zinc blende AlN doped with 4.17% B on the cation sites, no applied stress, one SQS realization with cell contents Al46B2N48 | r2SCAN+rVV10 | effective coordination number (ECN) of Al: 4.0 | mean bond distance of Al to its bonded neighbours: 1.887 Å | effective coordination number (ECN) of B: 4.0 | mean bond distance of B to its bonded neighbours: 1.668 Å | effective coordination number (ECN) of N: 3.9 | mean bond distance of N to its bonded neighbours: 1.871 Å
NaCl-type Al0.67Sc0.33N with Si on 12.5% of cation sites, compensated by 4.17% cation-site vacancies, no applied stress, one SQS realization with cell contents Al24Sc16Si6N48 | r2SCAN+rVV10 | effective coordination number (ECN) of Al: 5.6 | mean bond distance of Al to its bonded neighbours: 2.047 Å | effective coordination number (ECN) of Sc: 5.8 | mean bond distance of Sc to its bonded neighbours: 2.163 Å | effective coordination number (ECN) of Si: 5.3 | mean bond distance of Si to its bonded neighbours: 1.936 Å